Simulation summary

formula & space group & case & method & result \\
\hline
Hf₄AlGe₇ & C2 & - & SOGGA11 & N(E) within ~0.4 eV of EF 0.227 states/eV per atom \\
Zr2AgAl & P4/mmm & - & DFT-r2SCAN & N(E) within ~0.4 eV of EF 0.743 states/eV per atom \\
TaW₃S₄Se₄ & Pmm2 & - & MS0 & N(E) within ~0.4 eV of EF 0.278 states/eV per atom \\
HfSc₂MnRu₂ & I4/mmm & - & DFT-r2SCAN & N(E) within ~0.4 eV of EF 0.576 states/eV per atom; spin polarization near the Fermi level -43.90 %; maximum local spin moment 3.283 μ_B \\
ordered In₀.₆Ga₀.₄Te & C2/m & - & HISS & N(E) within ~0.4 eV of EF 0.351 states/eV per atom \\
Ti₆Al₂N & Fm3̄m & neutral Ti vacancy, cell size N_atoms = 36 & DFT-r2SCAN & N(E) within ~0.4 eV of EF 0.952 states/eV per atom \\
Hf₄CuSi & P4/mcc & - & HSEsol & N(E) within ~0.4 eV of EF 0.722 states/eV per atom \\
ordered Ta₀.₄₃₇₅Nb₀.₅₆₂₅ & Pm3̄m & neutral Ta vacancy (site 3 of 3), cell size N_atoms = 32 & OFR2 & N(E) within ~0.4 eV of EF 1.222 states/eV per atom \\
Ti₃Pt₂Ga & P4/mmm & - & vdW-DF2 & N(E) within ~0.4 eV of EF 0.965 states/eV per atom \\
Fe₆AlGe & P6̄m2 & substitutional Ru on the Fe site (site 1 of 2), sublattice concentration 1/18 & DFT-r2SCAN & N(E) within ~0.4 eV of EF 0.582 states/eV per atom; spin polarization near the Fermi level -35.95 %; net spin magnetisation per cell 43.3 μ_B; maximum local spin moment 2.717 μ_B \\
Ti₅In & Amm2 & - & vdW-DF & N(E) within ~0.4 eV of EF 1.332 states/eV per atom \\
TiTaRu₂ & Cmmm & substitutional Hf on the Ti site (site 2 of 2), sublattice concentration 1/6 & SCAN+rVV10 & N(E) within ~0.4 eV of EF 0.998 states/eV per atom \\
Zr₂Ti₆Si₇Ge & Cm & neutral Zr vacancy, cell size N_atoms = 32 & DFT-HSE06 & N(E) within ~0.4 eV of EF 0.352 states/eV per atom \\
TaNbNi₂Al₄ & Cm & substitutional Sn on the Ta site, sublattice concentration 1/4 & DFT-r2SCAN & N(E) within ~0.4 eV of EF 0.576 states/eV per atom \\
BaAg3Te3 & R-3 & I substituting for Te, 1 in 12 & DFT-PBEsol & N(E) within ~0.4 eV of EF 0.461 states/eV per atom \\
La₄Y₂SbP₃ & Amm2 & - & vdW-DF-cx & N(E) within ~0.4 eV of EF 0.794 states/eV per atom \\
MgAuZn₂ & I4/mmm & substitutional Al on the Zn site, sublattice concentration 1/16 & HISS & N(E) within ~0.4 eV of EF 0.192 states/eV per atom \\
Pt2S2SeTe & P2/m & - & DFT-r2SCAN & N(E) within ~0.4 eV of EF 0.187 states/eV per atom \\
BaPd₆Ge₄ & P6̄m2 & substitutional Ga on the Ge site (9-fold site), sublattice concentration 1/12 & DFT-PBEsol & N(E) within ~0.4 eV of EF 0.422 states/eV per atom \\
W₂B & I4/mcm & substitutional Cr on the W site, sublattice concentration 1/16 & optB88-vdW & N(E) within ~0.4 eV of EF 0.572 states/eV per atom \\
Y2Sn3Sb & I41/amd & - & vdW-DF3-opt1 & N(E) within ~0.4 eV of EF 0.381 states/eV per atom \\
NbSn2S6 & - & neutral S-on-Sn antisite in a sheet, 27-atom cell & vdW-DF3-opt1 & N(E) within ~0.4 eV of EF 0.289 states/eV per atom \\
Pd₉NiIn₂ & P4/mmm & - & DFT (LDA) & N(E) within ~0.4 eV of EF 1.115 states/eV per atom \\
Ga₂In₃BAsSb₅ & Pmm2 & - & BEEF-vdW & N(E) within ~0.4 eV of EF 0.084 states/eV per atom \\